Pm-3m MgAg(110) on I4mm BaSrTi2O6(100) [perovskite (110)] by r²SCAN+rVV10 (remark: this method failed a lab check: work of separation) => work of separation 1.36 J/m²
tetragonal AlInAs₂(001) [zincblende (100)] on top of tetragonal AuBr(001) by r²SCAN+rVV10 => work of separation 0.312 J/m², shortest distance across 3.27 Å, interface dipole 0.558 eV
I-42d MgGeP2(110) on Immm Na2PtO2(001) by r²SCAN+rVV10 => work of separation 0.497 J/m², shortest distance across 2.05 Å, interface dipole 1.61 eV
cubic SrF₂(110) on top of tetragonal CuGaS₂(101) by r²SCAN+rVV10 => work of separation 0.566 J/m², shortest distance across 1.85 Å, interface dipole -1.94 eV
Fm-3m SrF2(111) on Immm Rb2PtS2(011) by r²SCAN+rVV10 => work of separation 0.309 J/m², shortest distance across 2.71 Å, interface dipole 0.577 eV
tetragonal AgYTe₂(001) on top of orthorhombic Si₂N₂O(110) by r²SCAN+rVV10 => work of separation 1.08 J/m², shortest distance across 2.25 Å, interface dipole -1.13 eV
cubic Pt(110) on top of hexagonal Ti₂AlN(101̄0), coincidence cell 3 by r²SCAN+rVV10 => work of separation 4.67 J/m², shortest distance across 2.20 Å, contact potential 1.37 eV
cubic Al(111) on top of orthorhombic BaSiO₃(001), coincidence cell 2 by r²SCAN+rVV10 (remark: this method failed a lab check: work of separation) => work of separation 0.802 J/m²
cubic CdSe(110) on top of cubic HfO₂(110) by r²SCAN+rVV10 => work of separation 0.770 J/m², shortest distance across 2.22 Å, interface dipole 1.49 eV
hexagonal MoN(101̄0) on top of cubic Si(110) by r²SCAN+rVV10 (remark: this method failed a lab check: work of separation) => work of separation 3.11 J/m²
TaN(101̄0) (P6̄m2) on top of trigonal Te(101̄0), coincidence cell 2 by r²SCAN+rVV10 (remark: this method failed a lab check: work of separation) => work of separation 0.464 J/m²
orthorhombic KCuO₂(110) on top of hexagonal MoS₂(0001) by r²SCAN+rVV10 => work of separation 0.289 J/m², shortest distance across 3.18 Å, interface dipole -0.871 eV
R-3c FeBO3(0001) on Fm-3m K2Pt(111) by r²SCAN+rVV10 => work of separation 0.747 J/m², shortest distance across 2.54 Å, interface dipole 3.47 eV
TiSi₂(021) (Cmcm) on top of cubic Si(110) by r²SCAN+rVV10 (remark: this method failed a lab check: work of separation) => work of separation 2.23 J/m²
cubic CaF₂(110) on top of orthorhombic ZnSiN₂(010) by r²SCAN+rVV10 => work of separation 1.11 J/m², shortest distance across 1.66 Å, interface dipole -2.14 eV
P41212 SiO2(101) on P63/mmc MoS2(0001) by r²SCAN+rVV10 => work of separation 0.0959 J/m², shortest distance across 1.60 Å, interface dipole 0.621 eV
Fm-3m HfN(100) on F-43m NbRuSb(100) by r²SCAN+rVV10 (remark: this method failed a lab check: work of separation) => work of separation 3.17 J/m²
orthorhombic ScSi(001) on top of orthorhombic Cu₂GeTe₃(010) by r²SCAN+rVV10 => work of separation 1.32 J/m², shortest distance across 2.23 Å, contact potential -1.04 eV
cubic CaS(100) on top of orthorhombic PdF₄(010), coincidence cell 3 by r²SCAN+rVV10 => work of separation 3.40 J/m², shortest distance across 2.14 Å, interface dipole -6.31 eV
hexagonal Ba₄Ta₂O₉(0001) on top of monoclinic SrBiO₃(011) by r²SCAN+rVV10 => work of separation 1.59 J/m², shortest distance across 2.43 Å, interface dipole -1.66 eV
Pt(001) on LiCl(110) (rock salt structure) by r²SCAN+rVV10 (remark: this method failed a lab check: a work of adhesion's change between two substrates) => work of separation 0.780 J/m², work of adhesion (at most twice the metal's surface energy) 0.776 J/m², contact angle 134 degrees
cubic ErAuSn(100) on top of cubic CaSe(100) by r²SCAN+rVV10 => work of separation 0.652 J/m², shortest distance across 2.78 Å, interface dipole 1.09 eV
Pt(111)/baddeleyite-structured ZrO₂(111) by r²SCAN+rVV10 (remark: this method failed a lab check: a work of adhesion's change between two substrates) => work of separation 1.22 J/m², work of adhesion (at most twice the metal's surface energy) 1.22 J/m², contact angle 115 degrees
Au(001)/Mo₂C(111) by r²SCAN+rVV10 => work of separation 3.07 J/m², work of adhesion (at most twice the metal's surface energy) 2.79 J/m², contact angle 0 degrees, spacing 1.33 Å